Simulation summary

r2SCAN meta-GGA predicts that wurtzite AlN with Be on 8.33% of the cation sites and Hf on 8.33% of the cation sites (stress-free, one quasi-random Al40Be4Hf4N48 cell, single domain) (remark: not checked against measurements) has an elastic stiffness constant C11 of 368 GPa, an elastic stiffness constant C12 of 138 GPa, an elastic stiffness constant C13 of 116 GPa, an elastic stiffness constant C33 of 310 GPa and an elastic stiffness constant C44 of 113 GPa. r2SCAN+rVV10 gives polar Pca2₁ Hf₀.₅Zr₀.₅O₂ containing Ca on 3.12% of cation sites together with compensating O-site vacancies on 1.56% of O sites (film orientation (111), biaxial strain +2%, alloy model: one Zr₁₆Hf₁₅CaO₆₃ SQS, domain state: single, tensor axes: 1 = long axis, 3 = P direction from the fluorite reference) (remark: not checked against measurements) an elastic stiffness constant C11 of 300 GPa, an elastic stiffness constant C22 of 373 GPa, an elastic stiffness constant C33 of 376 GPa, an elastic stiffness constant C23 of 117 GPa, an elastic stiffness constant C13 of 87 GPa and an elastic stiffness constant C12 of 115 GPa. GGA-PBEsol predicts that wz-AlN:Zn,Hf with 8.33% Zn and 8.33% Hf as percentages of all cation sites ((0001) film, -1% epitaxial strain, one Al₄₀Zn₄Hf₄N₄₈ SQS supercell, single-domain state) (remark: not checked against measurements) has an elastic stiffness constant C11 of 352 GPa, an elastic stiffness constant C12 of 151 GPa, an elastic stiffness constant C13 of 118 GPa, an elastic stiffness constant C33 of 323 GPa and an elastic stiffness constant C44 of 93 GPa. DFT-LDA gives wz-AlN:Mg,Si with 25% Mg and 25% Si as percentages of all cation sites (fully relaxed, single Al₂₄Mg₁₂Si₁₂N₄₈ SQS, single domain) (remark: not checked against measurements) an elastic stiffness constant C11 of 350 GPa, an elastic stiffness constant C12 of 134 GPa, an elastic stiffness constant C13 of 110 GPa, an elastic stiffness constant C33 of 326 GPa and an elastic stiffness constant C44 of 105 GPa. HSE06 hybrid DFT gives polar orthorhombic (Pca21) HfO2 with Er on 18.8% of the cation sites and compensating vacancies on 4.69% of the O sites (stress-free, one quasi-random Hf26Er6O61 cell, single domain, axis 1 the long one and 3 along the polarization as counted from fluorite) (remark: not checked against measurements; the polar phase is strongly distorted) an elastic stiffness constant C11 of 337 GPa, an elastic stiffness constant C22 of 404 GPa, an elastic stiffness constant C33 of 404 GPa, an elastic stiffness constant C23 of 129 GPa, an elastic stiffness constant C13 of 105 GPa and an elastic stiffness constant C12 of 117 GPa. r2SCAN+rVV10 predicts that Ca-substituted wurtzite ZnO (16.7% cation-site substitution) (fully relaxed, single Zn₄₀Ca₈O₄₈ SQS, single domain) (remark: not checked against measurements) has an elastic stiffness constant C11 of 186 GPa, an elastic stiffness constant C12 of 123 GPa, an elastic stiffness constant C13 of 111 GPa, an elastic stiffness constant C33 of 155 GPa and an elastic stiffness constant C44 of 34 GPa. r2SCAN+rVV10 predicts that polar orthorhombic (Pca21) ZrO2 with Gd on 12.5% of the cation sites and compensating vacancies on 3.12% of the O sites ((111) film at 0% biaxial strain, one quasi-random Zr28Gd4O62 cell, single domain, axis 1 the long one and 3 along the polarization as counted from fluorite) (remark: not checked against measurements; a more distorted form of the stress-free polar phase is lower) has an elastic stiffness constant C11 of 330 GPa, an elastic stiffness constant C22 of 360 GPa, an elastic stiffness constant C33 of 373 GPa, an elastic stiffness constant C23 of 133 GPa, an elastic stiffness constant C13 of 118 GPa and an elastic stiffness constant C12 of 140 GPa. GGA-PBEsol predicts that polar Pca2₁ HfO₂ containing Be on 3.12% of cation sites together with compensating O-site vacancies on 1.56% of O sites (film orientation (001), biaxial strain 0%, alloy model: one Hf₃₁BeO₆₃ SQS, domain state: single, tensor axes: 1 = long axis, 3 = P direction from the fluorite reference) (remark: not checked against measurements) has an elastic stiffness constant C11 of 360 GPa, an elastic stiffness constant C22 of 371 GPa, an elastic stiffness constant C33 of 360 GPa, an elastic stiffness constant C23 of 119 GPa, an elastic stiffness constant C13 of 112 GPa and an elastic stiffness constant C12 of 143 GPa.